Crystal  Symmetry  Theory  Re εr at 633 nm wavelength  Imaginary part of the dielectric function at 633 nm
SrPdIn6  P4/mmm  DFT-r2SCAN  -9.6  25